First-principles data

formula	symmetry	theory	remark	ΔE<sub>f</sub> [eV/atom]
B<sub>2</sub>Ti<sub>2</sub>Zr	I4/mmm, #139	DFT-HSE06	doubtful: it includes the strain energy of another functional's geometry	-0.50
GaHg<sub>2</sub>NaTe<sub>4</sub>	I-42m, #121	DFT-r2SCAN	-	-0.44
AlGaInP<sub>3</sub>	P3m1, #156	vdW-DF-cx	-	-0.37
Cd<sub>2</sub>Hg<sub>3</sub>S<sub>5</sub>	R3m, #160	DFT-PBEsol	-	-0.38
Ag<sub>2</sub>InSb	R-3m, #166	DFT-HSE06	doubtful: it relaxed to a cell whose proportions differ from the given one's by over 8%	0.09
AgAuRb<sub>2</sub>Se<sub>2</sub>	C2/m, #12	DFT-r2SCAN	-	-0.83
AgGa2SbSe2	I-4m2	DFT (LDA)	doubtful: it includes the strain energy of another functional's geometry	-0.23
NaBe4As3	R-3m	DFT-HSE06	doubtful: it includes the strain energy of another functional's geometry	-0.30
Cd<sub>5</sub>Hg<sub>3</sub>S<sub>5</sub>Se<sub>3</sub>	P3m1, #156	DFT-r2SCAN	-	-0.59
BCRhY	P4/nmm, #129	DFT-r2SCAN	-	-0.67
LuN<sub>2</sub>V	P6<sub>3</sub>/mmc, #194	DFT-HSE06	-	-1.36
As<sub>4</sub>CdGa<sub>4</sub>Te	R3m, #160	DFT-r2SCAN	-	-0.41
PtAu	R-3m	SG4	-	0.03
Co<sub>2</sub>NiPtRu<sub>2</sub>	P4/mmm, #123	r2SCAN+rVV10	doubtful: it includes the strain energy of another functional's geometry	0.14
Cd2Hg3Te5	R3m	rev-vdW-DF2	doubtful: it includes the strain energy of another functional's geometry	-0.20
HgTe<sub>4</sub>Zn<sub>3</sub>	Cm, #8	DFT-HSE06	-	-0.52
I<sub>5</sub>InK<sub>4</sub>	I4/m, #87	WC	doubtful: it includes the strain energy of another functional's geometry	-1.39
Ca2AlC4	I4/mmm	rMS-RPBEl	-	1.32
Sr2PtPd3	R-3m	optB86b-vdW	doubtful: it includes the strain energy of another functional's geometry	-0.72
Ca<sub>3</sub>Se<sub>2</sub>Te	P-3m1, #164	N12	-	-1.70
Al<sub>3</sub>GaN<sub>3</sub>P	Amm2, #38	DFT-r2SCAN	-	-0.97
Ga<sub>2</sub>GeSe	I-42d, #122	DFT-HSE06	-	-0.35
LaScNiCu	Amm2	DFT (LDA)	-	-0.25
Pb<sub>3</sub>S<sub>3</sub>SeSn	R3m, #160	DFT-r2SCAN	-	-0.61
HfZr5Ga3N3	Cm	PET-OMAD-S (machine-learned potential)	-	-1.26
K<sub>3</sub>La<sub>3</sub>S<sub>3</sub>Se<sub>2</sub>Te	Cm, #8	MS2	doubtful: it includes the strain energy of another functional's geometry	-1.91
Bi2GeS	I-42d	DFT-r2SCAN	-	0.24
PbZn3O4	P-4m2	vdW-DF2	-	-1.52
AsBi<sub>3</sub>Ca<sub>2</sub>Sr<sub>2</sub>Zn<sub>2</sub>	Cm, #8	DFT-r2SCAN	-	-0.92
BiInO<sub>7</sub>Y<sub>2</sub>	Ama2, #40	DFT-PBEsol	-	-2.32
AuGa<sub>3</sub>Sr	I4mm, #107	DFT-PBEsol	-	-0.56
TaPd6Al	P4/mmm	DFT (LDA)	-	-0.64